Calculated properties

Within r2SCAN shifted to the HSE06 gap + spin-orbit coupling, ZrNAt (Pmmn) is found to have a long-wavelength index of refraction of 2.62, an ion-clamped dielectric constant of 6.87, a refractive index at 589 nm of 2.85, a birefringence Δn at long wavelengths of 0.360, a birefringence at a wavelength of 589 nm of 0.614 and a direct optical absorption onset E_onset at 1 μm⁻¹ of 2.30 eV.
Within r2SCAN shifted to the HSE06 gap, triclinic YWO₄Br (P1̄) is found to have a long-wavelength index of refraction of 1.95, an ion-clamped dielectric constant of 3.79, a refractive index at 589 nm of 1.99, a birefringence Δn at long wavelengths of 0.102, a birefringence at a wavelength of 589 nm of 0.112 and an Abbe number of 31.
Within r2SCAN+rVV10 shifted to the HSE06 gap, NaLiTcBr6 (P-31c) is found to have a long-wavelength index of refraction of 2.12, an ion-clamped dielectric constant of 4.50, a refractive index at 589 nm of 2.30, a birefringence Δn at long wavelengths of 0.003, a birefringence at a wavelength of 589 nm of 0.015 and a direct optical absorption onset E_onset at 1 μm⁻¹ of 2.70 eV.
Within r2SCAN+U shifted to the HSE06 gap, monoclinic Li₄PbCoO₆ (C2) is found to have a long-wavelength index of refraction of 2.25, an ion-clamped dielectric constant of 5.05, a refractive index at 589 nm of 2.40, a birefringence Δn at long wavelengths of 0.147, a birefringence at a wavelength of 589 nm of 0.184 and an Abbe number of 9.3.
SrSb2B4O12 (C2/c) was studied in r2SCAN shifted to the HSE06 gap, where its long-wavelength index of refraction equals 1.71, its ion-clamped dielectric constant equals 2.91, its refractive index at 589 nm equals 1.72, its birefringence Δn at long wavelengths equals 0.083, its birefringence at a wavelength of 589 nm equals 0.086 and its Abbe number equals 59.
rhombohedral Cd₄SeF₆ (R3̄m) was studied in r2SCAN shifted to the HSE06 gap, where its long-wavelength index of refraction equals 2.04, its ion-clamped dielectric constant equals 4.16, its refractive index at 589 nm equals 2.04, its birefringence Δn at long wavelengths equals 0.195, its birefringence at a wavelength of 589 nm equals 0.115 and its direct optical absorption onset E_onset at 1 μm⁻¹ equals 1.31 eV.
tetragonal MgRuNbO₆ (P4₂nm) was studied in r2SCAN shifted to the HSE06 gap, where its long-wavelength index of refraction equals 2.56, its ion-clamped dielectric constant equals 6.57, its refractive index at 589 nm equals 2.87, its birefringence Δn at long wavelengths equals 0.092, its birefringence at a wavelength of 589 nm equals 0.058 and its direct optical absorption onset E_onset at 1 μm⁻¹ equals 2.49 eV.
Within r2SCAN shifted to the HSE06 gap, double perovskite NaLa₂IrO₆ is found to have a long-wavelength index of refraction of 2.37, an ion-clamped dielectric constant of 5.60, a refractive index at 589 nm of 2.56, a birefringence Δn at long wavelengths of 0.201, a birefringence at a wavelength of 589 nm of 0.743 and a direct optical absorption onset E_onset at 1 μm⁻¹ of 1.69 eV.
Within r2SCAN shifted to the HSE06 gap, tetragonal Ag₂CdO₄ (I4₁/amd) is found to have a long-wavelength index of refraction of 2.49, an ion-clamped dielectric constant of 6.20, a refractive index at 589 nm of 2.82, a birefringence Δn at long wavelengths of 0.754, a birefringence at a wavelength of 589 nm of 0.892 and a direct optical absorption onset E_onset at 1 μm⁻¹ of 2.36 eV.
Within r2SCAN shifted to the HSE06 gap, monoclinic BaPt₄P₆ (C2/c) is found to have a long-wavelength index of refraction of 3.91, an ion-clamped dielectric constant of 15.3, a refractive index at 589 nm of 4.82, a birefringence Δn at long wavelengths of 0.037, a birefringence at a wavelength of 589 nm of 0.247 and a direct optical absorption onset E_onset at 1 μm⁻¹ of 1.31 eV.
orthorhombic BaTm₂S₄ (Pnma) was studied in r2SCAN+rVV10 shifted to the HSE06 gap, where its long-wavelength index of refraction equals 2.34, its ion-clamped dielectric constant equals 5.48, its refractive index at 589 nm equals 2.45, its birefringence Δn at long wavelengths equals 0.044, its birefringence at a wavelength of 589 nm equals 0.057 and its direct optical absorption onset E_onset at 1 μm⁻¹ equals 3.46 eV.
Within r2SCAN+rVV10 shifted to the HSE06 gap, triclinic OsHBrCl₆ (P1) is found to have a long-wavelength index of refraction of 2.46, an ion-clamped dielectric constant of 6.03, a refractive index at 589 nm of 1.85, a birefringence Δn at long wavelengths of 1.144, a birefringence at a wavelength of 589 nm of 0.523 and a direct optical absorption onset E_onset at 1 μm⁻¹ of 1.33 eV.
Within r2SCAN shifted to the HSE06 gap, monoclinic K₂Tl₃NpO₆ (C2/m) is found to have a long-wavelength index of refraction of 2.18, an ion-clamped dielectric constant of 4.75, a refractive index at 589 nm of 2.29, a birefringence Δn at long wavelengths of 0.069, a birefringence at a wavelength of 589 nm of 0.074 and a direct optical absorption onset E_onset at 1 μm⁻¹ of 3.14 eV.
Within r2SCAN shifted to the HSE06 gap, triclinic CuSeF₆ (P1̄) is found to have a long-wavelength index of refraction of 1.79, an ion-clamped dielectric constant of 3.19, a refractive index at 589 nm of 1.86, a birefringence Δn at long wavelengths of 0.156, a birefringence at a wavelength of 589 nm of 0.214 and an Abbe number of 12.
Within r2SCAN+U shifted to the HSE06 gap, MgCr3O9 (Cc) is found to have a long-wavelength index of refraction of 2.11, an ion-clamped dielectric constant of 4.43, a refractive index at 589 nm of 2.39, a birefringence Δn at long wavelengths of 0.094, a birefringence at a wavelength of 589 nm of 0.283 and a direct optical absorption onset E_onset at 1 μm⁻¹ of 2.26 eV.
rhombohedral LiGdS₂ (R3̄m) was studied in r2SCAN shifted to the HSE06 gap, where its long-wavelength index of refraction equals 2.36, its ion-clamped dielectric constant equals 5.58, its refractive index at 589 nm equals 2.50, its birefringence Δn at long wavelengths equals 0.104, its birefringence at a wavelength of 589 nm equals 0.129 and its Abbe number equals 13.
Within r2SCAN+rVV10 shifted to the HSE06 gap, triclinic Cu₂Se₃O₆ (P1̄) is found to have a long-wavelength index of refraction of 3.25, an ion-clamped dielectric constant of 10.6, a refractive index at 589 nm of 2.39, a birefringence Δn at long wavelengths of 0.939, a birefringence at a wavelength of 589 nm of 0.777 and a direct optical absorption onset E_onset at 1 μm⁻¹ of 0.71 eV.
Within r2SCAN shifted to the HSE06 gap, tetragonal CuAlGeSe₄ (I4̄) is found to have a long-wavelength index of refraction of 2.76, an ion-clamped dielectric constant of 7.61, a refractive index at 589 nm of 3.31, a birefringence Δn at long wavelengths of 0.062, a birefringence at a wavelength of 589 nm of 0.212 and a direct optical absorption onset E_onset at 1 μm⁻¹ of 2.12 eV.
orthorhombic C₄H₂BrIN₂ (Pnma) was studied in r2SCAN+rVV10 shifted to the HSE06 gap, where its long-wavelength index of refraction equals 1.92, its ion-clamped dielectric constant equals 3.70, its refractive index at 589 nm equals 1.99, its birefringence Δn at long wavelengths equals 0.456, its birefringence at a wavelength of 589 nm equals 0.508 and its Abbe number equals 20.
Within r2SCAN shifted to the HSE06 gap, tetragonal GdCuOS (P4/nmm) is found to have a long-wavelength index of refraction of 2.52, an ion-clamped dielectric constant of 6.37, a refractive index at 589 nm of 2.67, a birefringence Δn at long wavelengths of 0.099, a birefringence at a wavelength of 589 nm of 0.133 and an Abbe number of 12.
NaAg2Br3 (I4/mmm) was studied in r2SCAN+rVV10 shifted to the HSE06 gap, where its long-wavelength index of refraction equals 2.06, its ion-clamped dielectric constant equals 4.23, its refractive index at 589 nm equals 2.12, its birefringence Δn at long wavelengths equals 0.020, its birefringence at a wavelength of 589 nm equals 0.026 and its direct optical absorption onset E_onset at 1 μm⁻¹ equals 4.10 eV.
Within r2SCAN+rVV10 shifted to the HSE06 gap, orthorhombic SrSnOTe (Pbcm) is found to have a long-wavelength index of refraction of 2.55, an ion-clamped dielectric constant of 6.52, a refractive index at 589 nm of 2.87, a birefringence Δn at long wavelengths of 0.249, a birefringence at a wavelength of 589 nm of 0.379 and a direct optical absorption onset E_onset at 1 μm⁻¹ of 2.35 eV.
Within r2SCAN+rVV10 shifted to the HSE06 gap, Sn2Se3 (Cc) is found to have a long-wavelength index of refraction of 3.09, an ion-clamped dielectric constant of 9.53, a refractive index at 589 nm of 3.41, a birefringence Δn at long wavelengths of 0.331, a birefringence at a wavelength of 589 nm of 1.071 and a direct optical absorption onset E_onset at 1 μm⁻¹ of 1.61 eV.
tetragonal Cd₃BeS₄ (I4̄2m) was studied in r2SCAN shifted to the HSE06 gap, where its long-wavelength index of refraction equals 2.30, its ion-clamped dielectric constant equals 5.28, its refractive index at 589 nm equals 2.42, its birefringence Δn at long wavelengths equals 0.014, its birefringence at a wavelength of 589 nm equals 0.020 and its direct optical absorption onset E_onset at 1 μm⁻¹ equals 2.74 eV.
Within r2SCAN+rVV10 shifted to the HSE06 gap, SrSnSe2 (Cm) is found to have a long-wavelength index of refraction of 3.45, an ion-clamped dielectric constant of 11.9, a refractive index at 589 nm of 3.87, a birefringence Δn at long wavelengths of 0.599, a birefringence at a wavelength of 589 nm of 0.147 and a direct optical absorption onset E_onset at 1 μm⁻¹ of 0.75 eV.
Within r2SCAN+rVV10 shifted to the HSE06 gap, Mg2Al2Se5 (P-3m1) is found to have a long-wavelength index of refraction of 2.37, an ion-clamped dielectric constant of 5.61, a refractive index at 589 nm of 2.50, a birefringence Δn at long wavelengths of 0.079, a birefringence at a wavelength of 589 nm of 0.094 and a direct optical absorption onset E_onset at 1 μm⁻¹ of 3.03 eV.
Within r2SCAN shifted to the HSE06 gap, AcSeF (P63/mmc) is found to have a long-wavelength index of refraction of 2.24, an ion-clamped dielectric constant of 5.02, a refractive index at 589 nm of 2.33, a birefringence Δn at long wavelengths of 0.069, a birefringence at a wavelength of 589 nm of 0.080 and an Abbe number of 17.
Cu2Cd3P10 (R3m) was studied in r2SCAN shifted to the HSE06 gap, where its long-wavelength index of refraction equals 3.36, its ion-clamped dielectric constant equals 11.3, its refractive index at 589 nm equals 4.07, its birefringence Δn at long wavelengths equals 0.020, its birefringence at a wavelength of 589 nm equals 0.032 and its direct optical absorption onset E_onset at 1 μm⁻¹ equals 1.69 eV.
triclinic ordered Rb₀.₅Li₀.₅CoBr₄ (P1̄) was studied in r2SCAN+U+rVV10 shifted to the HSE06 gap, where its long-wavelength index of refraction equals 2.13, its ion-clamped dielectric constant equals 4.52, its refractive index at 589 nm equals 2.65, its birefringence Δn at long wavelengths equals 0.047, its birefringence at a wavelength of 589 nm equals 0.508 and its direct optical absorption onset E_onset at 1 μm⁻¹ equals 1.99 eV.
cubic Fr₂LiMoI₆ (Fm3̄m) was studied in r2SCAN+U+rVV10 shifted to the HSE06 gap, where its long-wavelength index of refraction equals 2.09, its ion-clamped dielectric constant equals 4.37, its refractive index at 589 nm equals 2.21, its direct optical absorption onset E_onset at 1 μm⁻¹ equals 2.93 eV, its calculated E_onset − Eg equals 0.50 eV and its direct optical absorption onset E_onset at 10 μm⁻¹ equals 3.16 eV.
Within r2SCAN+U shifted to the HSE06 gap, rhombohedral TiVO₃ (R3c) is found to have a long-wavelength index of refraction of 2.99, an ion-clamped dielectric constant of 8.97, a refractive index at 589 nm of 3.43, a birefringence Δn at long wavelengths of 0.089, a birefringence at a wavelength of 589 nm of 0.352 and a direct optical absorption onset E_onset at 1 μm⁻¹ of 1.67 eV.
Within r2SCAN+U+rVV10 shifted to the HSE06 gap, monoclinic Tl₂AgVCl₆ (C2/m) is found to have a long-wavelength index of refraction of 1.97, an ion-clamped dielectric constant of 3.89, a refractive index at 589 nm of 2.04, a birefringence Δn at long wavelengths of 0.035, a birefringence at a wavelength of 589 nm of 0.056 and a direct optical absorption onset E_onset at 1 μm⁻¹ of 2.72 eV.